DFT results

monoclinic HfO2 in P21/c, Si on Hf's site next to a vacancy of O, charge 0, on the O site with 3 Hf at 2.04 to 2.14 Å, atom: Hf with 6 O at 2.01 to 2.16 Å, 2.2 Å from the defect
functional: r2SCAN
ground-state Bader charge of Hf: 2.60 e
Δq_Bader(Hf) relative to the pristine bulk: -0.05 e

bare (110)-oriented tungsten surface, Hf atom (bonded to 4 Cl, and to 4 W of the surface) of intact adsorbed HfCl4, coverage 0.88 per nm²
functional: r²SCAN on r²SCAN+rVV10 geometries
Bader charge on Hf in the ground state: 1.88 e
net Bader charge of the core-ionized hafnium atom, core-hole charge included: 1.46 e
number of electrons gained by the adsorbate on core-hole formation from Bader analysis, which overestimates the charge transfer: 1.23

HZO in #7, N interstitial (N(i)), polar orthorhombic phase, Hf and Zr in alternate (001) planes, charge +3, atom: Hf with 7 O at 1.98 to 2.29 Å and 1 N at 2.38 Å, 2.4 Å from the defect
functional: r2SCAN
ground-state Bader charge of Hf: 2.60 e
Δq_Bader(Hf) relative to the pristine bulk: -0.06 e

amorphous HfO2 between TiN(001) electrodes with 5.2 more O per nm², Hf atom (bonded to 7 O at 2.07 to 2.36 Å; 2.9 Å from the defect's centre; 2.7 Å into the amorphous HfO2 from the electrode's outer plane) at O on N's site (in the electrode's outer plane) in a stack
functional: r2SCAN
remark: one small model of the interface; the stack has a lower, rebuilt form
Bader charge on Hf in the ground state: 2.73 e
change in the atom's electron count on creating its core hole, for bands within about 1 eV of the Fermi level: 0.25

Si(100)-(2×1) with two Cl atoms per dimer, one at each end, Hf atom (in C4H12HfO4; bonded to 4 O, and to 2 Cl of the surface) of reacted Hf(OMe)4 (turned into C4H12Cl2HfO4 (with Cl2 from the slab, on Si)), coverage 0.85 per nm²
functional: r²SCAN on r²SCAN+rVV10 geometries
remark: other products may be lower
Bader charge on Hf in the ground state: 2.53 e
net Bader charge of the core-ionized hafnium atom, core-hole charge included: 2.62 e
number of electrons gained by the adsorbate on core-hole formation from Bader analysis, which overestimates the charge transfer: 0.45

NH2/NH-terminated β-Si3N4(0001) with 6.0 NH2 nm⁻² and 6.0 NH nm⁻², Hf atom (in C9H24HfN3; bonded to 3 N, and to 2 N of the surface) of the adsorbed product of the step N-H* + Hf(NEtMe)4 → N-Hf(NEtMe)3* + HNEtMe, coverage 0.67 per nm²
functional: r²SCAN on r²SCAN+rVV10 geometries
remark: the product may have lower forms
Bader charge on Hf in the ground state: 2.40 e
net Bader charge of the core-ionized hafnium atom, core-hole charge included: 2.39 e
number of electrons gained by the adsorbate on core-hole formation from Bader analysis, which overestimates the charge transfer: 0.33

silanol-terminated SiO2 (α-cristobalite, (101) face) with 4.9 single ≡Si–OH sites per nm², Hf atom (in Cl3HfMgO; bonded to O and 3 Cl) of the adsorbed product of the step Mg-O-H* + HfCl4 → Mg-O-HfCl3* + HCl (earlier: MgCp2 binds at O-H and loses Cp as CpH, then H2O replaces the grafted group's Cp with OH, releasing CpH), coverage 0.61 per nm²
functional: r²SCAN on r²SCAN+rVV10 geometries
remark: the product may have lower forms
Bader charge on Hf in the ground state: 2.35 e
net Bader charge of the core-ionized hafnium atom, core-hole charge included: 2.42 e
number of electrons gained by the adsorbate on core-hole formation from Bader analysis, which overestimates the charge transfer: 0.07